Calculated properties

## Sc₅Rh₆Cu [#71]
DFT-r2SCAN results
free-carrier plasma frequency: 4.33 eV
rms band velocity at the Fermi level: 6.24 ×10⁵ m/s
bulk resistivity × electron mean free path: 17.0 ×10⁻¹⁶ Ω m²
smallest intraband plasma frequency: 4.01 eV
maximum plasma frequency: 4.52 eV
resistivity scaling figure of merit ρλ for the best axis: 15.7 ×10⁻¹⁶ Ω m²

## Pt₃Bi₄Te₂ [#157]
r2SCAN+rVV10 results
free-carrier plasma frequency: 4.83 eV
rms band velocity at the Fermi level: 7.90 ×10⁵ m/s
bulk resistivity × electron mean free path: 17.8 ×10⁻¹⁶ Ω m²
smallest intraband plasma frequency: 4.37 eV
maximum plasma frequency: 5.04 eV
resistivity scaling figure of merit ρλ for the best axis: 16.5 ×10⁻¹⁶ Ω m²

## MgInCr₄Se₈ [#216]
DFT-r2SCAN results
free-carrier plasma frequency: 1.67 eV
rms band velocity at the Fermi level: 2.20 ×10⁵ m/s
bulk resistivity × electron mean free path: 45.6 ×10⁻¹⁶ Ω m²
transport spin polarization P_t: 44 %

## La10Sn3Sb3 [P-62m]
DFT-r2SCAN results
free-carrier plasma frequency: 1.88 eV
rms band velocity at the Fermi level: 2.71 ×10⁵ m/s
bulk resistivity × electron mean free path: 46.6 ×10⁻¹⁶ Ω m²
smallest intraband plasma frequency: 1.61 eV
maximum plasma frequency: 2.32 eV
resistivity scaling figure of merit ρλ for the best axis: 35.4 ×10⁻¹⁶ Ω m²